Simulation summary

GGA-PBEsol predicts that HfTi₂Co₄Sn₂Sb(121) surface (Imm2) has an E_surf of 2.0 J/m².
r²SCAN gives FeCo₂B(120) surface (Pnma) an E_surf of 2.8 J/m².
r²SCAN predicts that a (101̄1)-oriented surface of hafnium nitride (HfN) (P6₃/mmc) has an E_surf of 2.2 J/m².
r²SCAN gives Na₂CoAlO₄(011̄8) surface (R3̄m) (spin-unpolarized) an E_surf of 1.0 J/m².
r²SCAN predicts that HfZn(210) surface (Pm3̄m) has an E_surf of 2.1 J/m².
r²SCAN predicts that Tb₂CdGe₂(310) surface (P4/mbm) has an E_surf of 1.2 J/m².
r²SCAN predicts that the (001) surface of WFe7C (I-4m2) has an E_surf of 2.7 J/m².
r²SCAN predicts that FeIr₃(110) surface (I4/mmm) has an E_surf of 2.8 J/m².